orthorhombic aluminum titanate [Pnma] / r²SCAN / magnetization M 0.00 μB/atom
rhombohedral Fe₅Co₄Ge [R-3m] / phonons alone in PBEsol, with the spins held in order, at 300 K / phonon-limited electrical resistivity at 300 K 5.76 μΩ-cm / electronic mean free path ℓ (300 K, phonon scattering only) 28.0 nm